{"compound": "aminated (001) surface of monoclinic HfO2 with 3.8 bridging NH2 and 3.8 bridging OH groups per nm²", "system": "surface Hf atom (bonded to 6 O, and to F of the adsorbate; 1.6 Å below the adsorbate-free surface's top heavy atom) beside reacted NF3 (split into F2N (on N) and F (on Hf)), θ = 0.95 nm⁻²", "method": "HSE06 ΔSCF on r²SCAN+rVV10 geometries", "remark": "its lab check passed, but had no case like this; the surface is metastable, as it has a lower form; other products may be lower; less sure for a transition metal in a compound", "Hf 4f7/2 binding energy shift relative to the substrate peak [eV]": 0.23}
{"compound": "amorphous Ta2O5 with 4.7 OH per nm²", "system": "Hf atom (in C4H12HfN2; bonded to 2 N, and to 3 O of the surface) of the adsorbed product of the step O-H* + O-Hf(NMe2)3* → (O)2Hf(NMe2)2* + HNMe2 (earlier: Hf(NMe2)4 binds at O-H and loses NMe2 as HNMe2), coverage 0.79 per nm²", "method": "r²SCAN ΔSCF on r²SCAN+rVV10 geometries", "remark": "not checked against measurements; one small patch, and a learned potential made the glass; the surface is metastable, as it has a lower form; the product may have lower forms; less sure for a transition metal in a compound", "Hf 4f7/2 chemical shift ΔEB relative to Hf with 4 N nearest neighbours in Hf(NMe2)4 vapour [eV]": 0.31, "initial-state Hf 4f7/2 binding-energy shift with respect to Hf bonded to 4 N in the gas-phase Hf(NMe2)4 molecule [eV]": 1.07, "screening contribution to the Hf 4f7/2 binding-energy shift relative to gas-phase tetrakis(dimethylamido)hafnium (Hf bonded to 4 N) [eV]": -0.76}
{"compound": "H–Ge(100)(2×1) with one Ge–H bond per dimer atom", "system": "Hf atom (bonded to 4 Cl and H) of intact adsorbed HfCl4, θ = 0.78 nm⁻²", "method": "r²SCAN ΔSCF on r²SCAN+rVV10 geometries", "remark": "not checked against measurements; less sure, as electrons probably drifted into a level that the hole pulls down; less sure for a transition metal in a compound", "ΔEB(Hf 4f7/2) relative to Hf bound to 4 Cl in HfCl4(g) [eV]": -2.00, "final-state contribution to the Hf 4f7/2 core-level shift relative to Hf bonded to 4 Cl in gas-phase HfCl4 [eV]": -1.66}
{"compound": "silanol-terminated SiO2 (α-cristobalite, (101) face) with 4.9 single ≡Si–OH sites per nm²", "system": "Hf atom (in C7H14HfN3; bonded to 3 N and 5 C, and to O of the surface) of the adsorbed product of the step O-Hf(C5H5)(NMe2)2* + N2H4 → O-Hf(C5H5)(NMe2)(NHNH2)* + HNMe2 (earlier: HfCp(NMe2)3 binds at O-H and loses NMe2 as HNMe2), θ = 0.61 nm⁻²", "method": "PBEsol ΔSCF on r²SCAN+rVV10 geometries", "remark": "not checked against measurements; the product may have lower forms; less sure for a transition metal in a compound", "Hf 4f7/2 core-level shift relative to Hf bonded to 3 N and 5 C in gas-phase HfCp(NMe2)3 [eV]": 1.17}
{"compound": "TaN(100) (cubic, clean, distorted)", "system": "Hf atom (bonded to 4 I, and to N of the surface) of intact adsorbed HfI4, θ = 0.65 nm⁻²", "method": "RPBE ΔSCF on r²SCAN+rVV10 geometries", "remark": "not checked against measurements; the thin slab distorts; the surface is metastable, as it has a lower form; the slab is probably too thin, so it may be 0.4 eV off; less sure for a transition metal in a compound", "shift in Hf 4f7/2 core ionisation energy (binding energy plus adsorbate-free surface work function) relative to hafnium attached to 4 I in HfI4 gas [eV]": -4.44}
{"compound": "zinc-blende ZnS(110) with as many H2S as top-layer Zn, one in three dissociated to SH and H", "system": "Hf atom (in Cl4Hf; bonded to 4 Cl, and to 2 S of the surface) of reacted HfCl4 (turned into Cl4H2HfS (with H2S from the slab, on S and Zn)), θ = 0.82 nm⁻²", "method": "r²SCAN ΔSCF on r²SCAN+rVV10 geometries", "remark": "not checked against measurements; the surface is metastable, as it has a lower form; other products may be lower; less sure, as electrons probably drifted into a level that the hole pulls down; less sure for a transition metal in a compound", "ΔEB(Hf 4f7/2) relative to Hf bound to 4 Cl in HfCl4(g) [eV]": -2.13, "final-state contribution to the Hf 4f7/2 core-level shift relative to Hf bonded to 4 Cl in gas-phase HfCl4 [eV]": -1.47}
{"compound": "TiN(111), with a full layer of NH in the places of the next N", "system": "Hf atom (bonded to 4 O, and to 3 N of the surface) of intact adsorbed Hf(OMe)4, coverage 1.08 per nm²", "method": "PBEsol ΔSCF on r²SCAN+rVV10 geometries", "remark": "not checked against measurements; an idealized termination; less sure for a transition metal in a compound", "core-level Hf 4f7/2 binding-energy shift (relative to Hf bonded to 4 O in gaseous Hf(OMe)4, after adding the adsorbate-free surface's work function) [eV]": -3.12}